Simulation summary

glassy Ag0.1Ge0.23Sb0.11Te0.56 | r²SCAN+rVV10 (remark: a learned potential made the glass) | gravimetric density 5.939 g/cm^3 | Young modulus 25.652 GPa | average coordination number Z 3.263 | bond length averaged over all bonds 2.798 angstrom | per-atom formation energy 0.040 eV per atom
glassy In0.74W0.18Zn0.08O1.73 | r²SCAN+rVV10 (remark: a learned potential made the glass) | specific mass 6.86 g/cm^3
glassy Ge0.28Si0.36Te0.36 | r²SCAN+rVV10 (remark: a learned potential made the glass) | gravimetric density 4.476 g/cm^3 | Young modulus 41.842 GPa | average coordination number Z 3.273 | bond length averaged over all bonds 2.503 angstrom | per-atom formation energy 0.103 eV per atom
glassy Si0.12Sb0.24S0.64 | a learned potential | specific mass 3.092 g/cm^3 | number density (ρN) 35.056 atoms/nm³